Q: What does r2SCAN+rVV10 give for BaCd4Al12Se9S12 (Cmm2)?
A: The shear modulus is 22 GPa and the Young's modulus is 56 GPa.

Q: What does r2SCAN give for HfGdKO4 (Pnma)?
A: The shear modulus is 60 GPa and the Young's modulus is 151 GPa.